We ran r²SCAN+SOC on tetragonal Pd15AuSn4 (P4/mmm) and found that its density of states within about 0.4 eV of the Fermi level is 0.605 states/eV per atom.
When monoclinic ordered Hf0.25Zr0.25Ti0.5Si2 (Pm) is calculated with optB88-vdW, the density of states within about 0.4 eV of the Fermi level is 0.284 states/eV per atom.
We ran BLYP on Ga substituting for Ni in HfNi2Si2 (I4/mmm) (1 in 10) and found that its density of states within about 0.4 eV of the Fermi level is 0.434 states/eV per atom.
We ran AM05 on orthorhombic ordered Zr0.5Ti0.5TaSi4 (Amm2) and found that its density of states within about 0.4 eV of the Fermi level is 0.418 states/eV per atom.
We ran r2SCAN meta-GGA on a neutral Mn-on-Ga antisite in tetragonal MnGaAl (P4_2/mmc) (24-atom supercell) and found that its density of states within about 0.4 eV of the Fermi level is 0.497 states/eV per atom, its spin polarisation near the Fermi level is -26.72 %, its net spin moment of the cell is 20 μB and its largest spin moment on one atom is 3.705 μB.
When a Pd dopant on a Rh site (next to 2 Al and 10 Rh) in cubic Rh7Al (Fm-3m) (1-in-28 replacement) is calculated with DFT (PBEsol), the density of states within about 0.4 eV of the Fermi level is 0.992 states/eV per atom.
When a S dopant on a B site in tetragonal dinickel boride (I4/mcm) (1-in-8 replacement) is calculated with r²SCAN+SOC, the density of states within about 0.4 eV of the Fermi level is 0.564 states/eV per atom.
When a Si dopant on a Sb site (site 1 of 2) in tetragonal Pd12InSb3 (P4/mmm) (1-in-6 replacement) is calculated with r2SCAN meta-GGA, the density of states within about 0.4 eV of the Fermi level is 0.382 states/eV per atom.
We ran HSEsol on a neutral Ta-on-W antisite (next to 3 Mo and 5 W) in TaW4Mo (P-3m1) (36-atom cell) and found that its density of states within about 0.4 eV of the Fermi level is 0.334 states/eV per atom.
We ran DFT (PBEsol) on a neutral Ti vacancy defect in tetragonal TiNbZn2 (P4/mmm) (32-atom supercell) and found that its density of states within about 0.4 eV of the Fermi level is 0.778 states/eV per atom.
When Ge substituting for C (site 2 of 2) in Mo2C (P-31m) (1 in 9) is calculated with DFT (PBEsol), the density of states within about 0.4 eV of the Fermi level is 0.654 states/eV per atom.
When a neutral Ag vacancy defect (10-fold site) in monoclinic SrAg8Ga4 (C2/m) (26-atom supercell) is calculated with r2SCAN meta-GGA, the density of states within about 0.4 eV of the Fermi level is 0.308 states/eV per atom.
When a Zn dopant on an Al site in rhombohedral copper aluminum diselenide (R3m) (1-in-7 replacement) is calculated with MS1, the density of states within about 0.4 eV of the Fermi level is 0.155 states/eV per atom.
We ran GAM on Ge substituting for Al in HfRh4Zn2Al (P4/mmm) (1 in 4) and found that its density of states within about 0.4 eV of the Fermi level is 0.217 states/eV per atom.
When a Zr dopant on a Nb site (14-fold site) in trigonal ordered Ta0.5Nb0.5W1.75Mo0.25 (P3m1) (1-in-6 replacement) is calculated with DFT (PBEsol), the density of states within about 0.4 eV of the Fermi level is 0.517 states/eV per atom.
When a Hf dopant on a La site in tetragonal ordered Mg0.5Zn0.5La (P4/mmm) (1-in-16 replacement) is calculated with r²SCAN+D3(BJ)-ATM, the density of states within about 0.4 eV of the Fermi level is 0.871 states/eV per atom.
When Zr substituting for Mg in Mg2VO4 (Fd-3m) (1 in 8) is calculated with DFT (PBEsol), the density of states within about 0.4 eV of the Fermi level is 0.358 states/eV per atom, the spin polarisation near the Fermi level is 99.74 %, the net spin moment of the cell is 6 μB and the largest spin moment on one atom is 1.251 μB.
When a neutral Se vacancy defect (site 2 of 4) in hexagonal TaW2MoSe8 (P-6m2) (36-atom supercell) is calculated with r²SCAN-L, the density of states within about 0.4 eV of the Fermi level is 0.229 states/eV per atom.
When a neutral Ga vacancy defect (site 1 of 5) in tetragonal Ca2Ga7Ge (P-4m2) (30-atom supercell) is calculated with HSE06 hybrid DFT, the density of states within about 0.4 eV of the Fermi level is 0.243 states/eV per atom.
When orthorhombic ScPd4ZnInGa (Immm) is calculated with DFT-LDA, the density of states within about 0.4 eV of the Fermi level is 0.387 states/eV per atom.
When tetragonal Mn3Co5Ni2 (P4/mmm) is calculated with optB88-vdW (remark: not the ground state), the density of states within about 0.4 eV of the Fermi level is 1.452 states/eV per atom, the spin polarisation near the Fermi level is -4.65 % and the largest spin moment on one atom is 1.568 μB.
When tetragonal CrPd14Ag (P4/mmm) is calculated with WC, the density of states within about 0.4 eV of the Fermi level is 1.417 states/eV per atom, the spin polarisation near the Fermi level is 18.84 % and the largest spin moment on one atom is 2.877 μB.
We ran r2SCAN meta-GGA on Cd substituting for Cu (next to 2 Al, 6 Cu and 4 Pt) in Pt4Cu5Al (P-1) (1 in 15) and found that its density of states within about 0.4 eV of the Fermi level is 0.326 states/eV per atom.
We ran BEEF-vdW on cubic Cu3SbS4 (P-43m) and found that its density of states within about 0.4 eV of the Fermi level is 0.360 states/eV per atom.
We ran rev-vdW-DF2 on rhombohedral Pd3NiSb8 (R-3) and found that its density of states within about 0.4 eV of the Fermi level is 0.378 states/eV per atom.
We ran DFT-LDA on tetragonal Sc2Pd2Sn (P4/mbm) and found that its density of states within about 0.4 eV of the Fermi level is 0.530 states/eV per atom.
When trigonal Ta6S11Br (P3) (distant dopant pair) is calculated with HSE06+D3(BJ), the density of states within about 0.4 eV of the Fermi level is 0.433 states/eV per atom.
We ran r²SCAN+rVV10 on a neutral Hf vacancy defect in monoclinic Co6Hf2ZrSi6 (C2/m) (30-atom supercell) and found that its density of states within about 0.4 eV of the Fermi level is 0.449 states/eV per atom.
We ran OFR2 on a neutral N vacancy defect (site 2 of 6) in triclinic Hf3Zr4CN6 (P1) (28-atom supercell) and found that its density of states within about 0.4 eV of the Fermi level is 0.301 states/eV per atom.
We ran SOGGA on hexagonal ScNi7 (P-6m2) and found that its density of states within about 0.4 eV of the Fermi level is 1.346 states/eV per atom, its spin polarisation near the Fermi level is -39.31 % and its largest spin moment on one atom is 0.443 μB.
When a neutral Sb vacancy defect in tetragonal Au4InBiSb2 (I4/mmm) (32-atom supercell) is calculated with r²SCAN+SOC, the density of states within about 0.4 eV of the Fermi level is 0.441 states/eV per atom.
We ran HSE06 hybrid DFT on InCrO2 (R-3m) and found that its density of states within about 0.4 eV of the Fermi level is 0.023 states/eV per atom, its spin polarisation near the Fermi level is 2.53 % and its largest spin moment on one atom is 2.636 μB.